DFT results

We ran a dielectric-dependent hybrid with spin–orbit coupling on a β-(Al<sub>x</sub>Ga<sub>1−x</sub>)<sub>2</sub>O<sub>3</sub> (x = 0.125)/β-Al<sub>1.25</sub>In<sub>0.5</sub>Ga<sub>0.25</sub>O<sub>3</sub> heterostructure, (001) orientation, at the in-plane lattice constant of β-Al<sub>0.25</sub>Ga<sub>1.75</sub>O<sub>3</sub> (remark: this method failed a lab check: barrier for holes) and found that its band offset VBM(β-Al<sub>0.25</sub>Ga<sub>1.75</sub>O<sub>3</sub>) − VBM(β-Al<sub>1.25</sub>In<sub>0.5</sub>Ga<sub>0.25</sub>O<sub>3</sub>) is 0.0907 eV.